Simulation summary

formula, space group, system, method, remark, result
SnGe4SiN8, C2/m, "neutral Si-on-Ge antisite (6-fold site), 28-atom cell, from the pure elements", DFT-PBE, doubtful, formation enthalpy -2.07 eV
BiSb5Se3Te6, "Cm, #8", "atomically thin sheet, 1 monolayer", r2SCAN+rVV10, -, computed Eg 0.86 eV
SnHf2SiO8, "I-4m2, #119", -, DFT-PBEsol, -, Hill shear modulus 68.58 GPa; VRH Young's modulus 185.8 GPa; max. Γ phonon freq. (computed cell) 943.0 cm-1; polycrystalline Poisson's ratio ν (Hill average) 0.354; longitudinal sound speed in the polycrystalline material 6.411 km s⁻¹; S-wave velocity of the polycrystalline material 3.046 km s⁻¹
Al4Ni3Pt, "P4/mmm, #123", -, PET-OMat-S (machine-learned potential), -, formation energy from the elements -0.72 eV atom⁻¹
TaTiGe2Si2 (110), "F222, #22", 4.2 Å thick, DFT (r2SCAN), -, workfunction 4.46 eV
HfZrC2, P4/mmm, "neutral Zr vacancy, 32-atom cell, from the pure elements", DFT (r2SCAN), -, formation enthalpy 9.44 eV
Al2In4B2Sb7As, "Amm2, #38", -, DFT (LDA), -, formation energy from the elements 0.10 eV atom⁻¹
MoSnPtSe6, "R3, #146", "atomically thin sheet, layer count 2", r2SCAN+rVV10, "doubtful: the cells may differ in a second way, such as a distortion that only some of them made, so their differences needn't come from the stated change", harmonic average of the effective mass of holes over crystal directions 1.096 m_e